Relaxed structures from a DFT study of SiN(C(CH3)(NCH3))(CH3) adsorbed on Co/Si-terminated CoSi2(110)

They can include metastable forms and reference structures, such as a clean host or a free molecule. Learned potentials proposed many of the starting structures, and made any amorphous part.

A slab (C4Co30H9N2Si61), relaxed in rev-vdW-DF2 with the first 54 atoms held:
106
Lattice="11.3475 0 0 -3.7825 10.6985 0 0 0 25" pbc="T T F"
Co 0 0 6
Si 6.935 0.446 6
Si 9.456 1.337 6
Co 5.043 1.783 6
Si 0.63 2.229 6
Si 3.152 3.12 6
Co -1.261 3.566 6
Si 5.674 4.012 6
Si 8.195 4.904 6
Co 3.783 5.349 6
Si -0.63 5.795 6
Si 1.891 6.687 6
Co -2.522 7.132 6
Si 4.413 7.578 6
Si 6.935 8.47 6
Co 2.522 8.915 6
Si -1.891 9.361 6
Si 0.63 10.253 6
Si 1.261 0.446 7.891
Co 8.195 0.892 7.891
Si 3.783 1.337 7.891
Si 6.304 2.229 7.891
Co 1.891 2.675 7.891
Si 8.826 3.12 7.891
Si 0 4.012 7.891
Co 6.935 4.458 7.891
Si 2.522 4.904 7.891
Si 5.043 5.795 7.891
Co 0.63 6.241 7.891
Si 7.565 6.687 7.891
Si -1.261 7.578 7.891
Co 5.674 8.024 7.891
Si 1.261 8.47 7.891
Si 3.782 9.361 7.891
Co -0.63 9.807 7.891
Si 6.304 10.253 7.891
Co 0 0 9.783
Si 6.935 0.446 9.783
Si 9.456 1.337 9.783
Co 5.043 1.783 9.783
Si 0.63 2.229 9.783
Si 3.152 3.12 9.783
Co -1.261 3.566 9.783
Si 5.674 4.012 9.783
Si 8.195 4.904 9.783
Co 3.783 5.349 9.783
Si -0.63 5.795 9.783
Si 1.891 6.687 9.783
Co -2.522 7.132 9.783
Si 4.413 7.578 9.783
Si 6.935 8.47 9.783
Co 2.522 8.915 9.783
Si -1.891 9.361 9.783
Si 0.63 10.253 9.783
Co 8.152 0.832 11.639
Co 1.895 2.671 11.636
Co 0.644 6.205 11.609
Si -1.203 7.6 11.605
Co -0.638 9.843 11.612
Si 1.232 0.468 11.665
Si 3.797 1.369 11.663
Si 6.309 2.242 11.682
Si 8.839 3.072 11.699
Si -0.009 3.976 11.666
Co 6.99 4.504 11.724
Si 2.549 4.876 11.659
Si 5.042 5.789 11.679
Si 7.631 6.736 11.736
Si 1.259 8.465 11.705
Si 6.317 10.28 11.698
Co 5.66 8.038 11.801
Si 3.686 9.332 11.777
Si 5.613 4.003 13.485
Si 8.369 5.019 13.498
Si 4.235 7.522 13.484
Si 7.158 8.508 13.502
Co -0.009 0.072 13.582
Si 6.905 0.437 13.554
Si 9.357 1.289 13.573
Co 5.049 1.784 13.551
Si 0.717 2.264 13.558
Si 3.126 3.089 13.559
Co 10.107 3.497 13.57
Co 3.762 5.324 13.563
Si -0.49 5.662 13.596
Si 1.811 6.493 13.575
Co -2.165 7.271 13.626
Si -1.843 9.575 13.607
Si 0.493 10.348 13.557
Co 2.183 8.776 13.898
Si -0.022 8.026 14.575
H 4.383 9.572 15.647
N 2.427 8.841 15.9
N 0.26 8.117 16.334
C 3.731 9.227 16.453
H -1.711 7.523 16.643
C 1.493 8.508 16.772
H 4.225 8.373 16.949
C -0.824 7.763 17.249
H 3.642 10.051 17.18
H -0.582 6.873 17.851
H -1.089 8.6 17.914
C 1.765 8.548 18.251
H 2.648 7.94 18.492
H 1.987 9.578 18.571
H 0.922 8.181 18.841

A slab (C4Co30H9N2Si61), relaxed in rev-vdW-DF2 with the first 54 atoms held:
106
Lattice="11.3475 0 0 -3.7825 10.6985 0 0 0 25" pbc="T T F"
Co 0 0 6
Si 6.935 0.446 6
Si 9.456 1.337 6
Co 5.043 1.783 6
Si 0.63 2.229 6
Si 3.152 3.12 6
Co -1.261 3.566 6
Si 5.674 4.012 6
Si 8.195 4.904 6
Co 3.783 5.349 6
Si -0.63 5.795 6
Si 1.891 6.687 6
Co -2.522 7.132 6
Si 4.413 7.578 6
Si 6.935 8.47 6
Co 2.522 8.915 6
Si -1.891 9.361 6
Si 0.63 10.253 6
Si 1.261 0.446 7.891
Co 8.195 0.892 7.891
Si 3.783 1.337 7.891
Si 6.304 2.229 7.891
Co 1.891 2.675 7.891
Si 8.826 3.12 7.891
Si 0 4.012 7.891
Co 6.935 4.458 7.891
Si 2.522 4.904 7.891
Si 5.043 5.795 7.891
Co 0.63 6.241 7.891
Si 7.565 6.687 7.891
Si -1.261 7.578 7.891
Co 5.674 8.024 7.891
Si 1.261 8.47 7.891
Si 3.782 9.361 7.891
Co -0.63 9.807 7.891
Si 6.304 10.253 7.891
Co 0 0 9.783
Si 6.935 0.446 9.783
Si 9.456 1.337 9.783
Co 5.043 1.783 9.783
Si 0.63 2.229 9.783
Si 3.152 3.12 9.783
Co -1.261 3.566 9.783
Si 5.674 4.012 9.783
Si 8.195 4.904 9.783
Co 3.783 5.349 9.783
Si -0.63 5.795 9.783
Si 1.891 6.687 9.783
Co -2.522 7.132 9.783
Si 4.413 7.578 9.783
Si 6.935 8.47 9.783
Co 2.522 8.915 9.783
Si -1.891 9.361 9.783
Si 0.63 10.253 9.783
Co 8.204 0.869 11.624
Si 6.348 2.265 11.595
Si 8.743 3.124 11.566
Co 6.894 4.516 11.597
Co 5.665 7.999 11.643
Si 6.296 10.209 11.633
Si 1.252 0.417 11.684
Si 3.857 1.367 11.733
Si -0.085 3.936 11.734
Si 2.528 4.883 11.695
Si 4.99 5.808 11.671
Co 0.578 6.159 11.719
Si 7.578 6.713 11.659
Si -1.259 7.578 11.691
Si 1.274 8.417 11.699
Si 3.782 9.333 11.681
Co -0.566 9.839 11.738
Co 1.883 2.648 11.823
Si 0.326 2.13 13.442
Si 3.394 3.108 13.496
Si -0.812 5.59 13.503
Si 1.928 6.657 13.494
Si 4.456 7.557 13.546
Si 6.901 8.396 13.54
Si -1.995 9.326 13.459
Si 0.854 10.368 13.474
Co 7.478 10.606 13.516
Si 7.162 0.289 13.641
Co 5.435 1.884 13.603
Co 9.69 3.333 13.575
Si 5.729 4.187 13.577
Si 8.046 4.973 13.575
Co 3.786 5.351 13.585
Co 8.818 7.111 13.56
Co 2.551 8.852 13.572
Si 9.46 1.059 14.308
Si 7.558 2.645 14.519
H 7.193 10.344 16.108
N 9.486 1.099 16.2
N 7.668 2.545 16.343
H 5.88 3.615 16.48
C 10.504 0.284 16.87
C 8.649 1.839 16.934
C 6.687 3.284 17.146
H -0.053 0.906 17.321
H 7.132 4.182 17.606
H 6.279 10.332 17.64
H 6.244 2.649 17.926
C 8.796 1.87 18.428
H 9.854 1.841 18.714
H 8.308 0.99 18.879
H 8.344 2.767 18.861

A slab (C4Co30H9N2Si61), relaxed in rev-vdW-DF2 with the first 54 atoms held:
106
Lattice="11.3475 0 0 -3.7825 10.6985 0 0 0 25" pbc="T T F"
Co 0 0 6
Si 6.935 0.446 6
Si 9.456 1.337 6
Co 5.043 1.783 6
Si 0.63 2.229 6
Si 3.152 3.12 6
Co -1.261 3.566 6
Si 5.674 4.012 6
Si 8.195 4.904 6
Co 3.783 5.349 6
Si -0.63 5.795 6
Si 1.891 6.687 6
Co -2.522 7.132 6
Si 4.413 7.578 6
Si 6.935 8.47 6
Co 2.522 8.915 6
Si -1.891 9.361 6
Si 0.63 10.253 6
Si 1.261 0.446 7.891
Co 8.195 0.892 7.891
Si 3.783 1.337 7.891
Si 6.304 2.229 7.891
Co 1.891 2.675 7.891
Si 8.826 3.12 7.891
Si 0 4.012 7.891
Co 6.935 4.458 7.891
Si 2.522 4.904 7.891
Si 5.043 5.795 7.891
Co 0.63 6.241 7.891
Si 7.565 6.687 7.891
Si -1.261 7.578 7.891
Co 5.674 8.024 7.891
Si 1.261 8.47 7.891
Si 3.782 9.361 7.891
Co -0.63 9.807 7.891
Si 6.304 10.253 7.891
Co 0 0 9.783
Si 6.935 0.446 9.783
Si 9.456 1.337 9.783
Co 5.043 1.783 9.783
Si 0.63 2.229 9.783
Si 3.152 3.12 9.783
Co -1.261 3.566 9.783
Si 5.674 4.012 9.783
Si 8.195 4.904 9.783
Co 3.783 5.349 9.783
Si -0.63 5.795 9.783
Si 1.891 6.687 9.783
Co -2.522 7.132 9.783
Si 4.413 7.578 9.783
Si 6.935 8.47 9.783
Co 2.522 8.915 9.783
Si -1.891 9.361 9.783
Si 0.63 10.253 9.783
Si 1.269 0.489 11.633
Co 1.9 2.7 11.643
Co 0.671 6.182 11.597
Si -1.178 7.575 11.567
Si 1.217 8.434 11.595
Co -0.639 9.829 11.623
Co 8.131 0.86 11.738
Si 3.783 1.366 11.681
Si 6.292 2.282 11.699
Si 8.824 3.121 11.691
Si -0.013 3.986 11.659
Co 6.987 4.54 11.72
Si 2.575 4.891 11.671
Si 5.037 5.816 11.695
Si 7.65 6.763 11.735
Si 3.708 9.332 11.733
Si 6.313 10.282 11.684
Co 5.682 8.05 11.823
Si 7.239 8.569 13.442
Co 0.087 0.093 13.515
Si 6.712 0.331 13.474
Si 9.56 1.373 13.459
Si 0.664 2.303 13.54
Si 3.109 3.142 13.546
Si 5.637 4.042 13.494
Si 8.377 5.109 13.503
Si 4.171 7.591 13.496
Co 5.014 1.847 13.572
Co -1.254 3.588 13.56
Co 3.779 5.347 13.585
Si -0.481 5.726 13.575
Si 1.836 6.512 13.577
Co -2.125 7.366 13.576
Co 2.131 8.815 13.603
Si 0.404 10.409 13.64
Si -1.894 9.641 14.307
Si 0.007 8.055 14.519
H 0.378 0.363 16.105
N -1.917 9.607 16.2
N -0.101 8.158 16.343
H 1.683 7.081 16.481
C -1.079 8.869 16.934
C -2.93 10.427 16.869
C 0.878 7.417 17.147
H 7.628 9.809 17.327
H 1.299 0.383 17.633
H 0.431 6.524 17.611
H 1.326 8.054 17.924
C -1.219 8.847 18.429
H -2.275 8.89 18.721
H -0.776 7.946 18.864
H -0.717 9.723 18.873
